* AgAl3Sb2Te2 [P-4m2], (001) surface plane: r2SCAN γ_surf 0.26 J/m²
* Ti3SnO8 [Cmmm], (010) surface: r2SCAN γ_surf 0.72 J/m²
* Li2Mg2Ag5 [P-1], (10-2) surface plane: r2SCAN γ_surf 0.82 J/m²
* Ti2ON [P4/mmm], (110) surface: r2SCAN γ_surf 1.15 J/m²
* GaSb [P4/nmm], (103) surface plane: r2SCAN+rVV10 γ_surf 0.38 J/m²
* CePt2In6Sn [I4/mmm], (103) surface plane: RPBE γ_surf 0.65 J/m²
* CaLa7Ta8O8N16 [P1], (010) surface plane: r2SCAN γ_surf 1.60 J/m²
* Ti2AlN [P63/mmc], (20-21) surface plane: r2SCAN+rVV10 γ_surf 2.24 J/m²
* Y5ScN6 [C2/m], (10-1) surface: r2SCAN γ_surf 1.13 J/m²
* huanzalaite (MgWO4), (010) surface plane: r2SCAN+rVV10 γ_surf 0.85 J/m²
* Fe2CoAl4 [I4/mmm], (211) surface plane: r2SCAN γ_surf 1.91 J/m²
* Ti6CO2 [P-31m], (2-1-12) surface plane: r2SCAN γ_surf 2.19 J/m²
* LiNiVO4 [P4322], (111) surface plane: r2SCAN (remark: may be polar) γ_surf 1.23 J/m²
* Cr3Si-type Mo3Si, (110) surface plane: PBEsol γ_surf 2.95 J/m²
* Ba16PrAg8Sc7O32 [I4/mmm], (110) surface plane: r2SCAN (remark: may be polar) γ_surf 1.21 J/m²
* Sc4V23Ge24Sb [C2], (010) surface plane: r2SCAN γ_surf 1.40 J/m²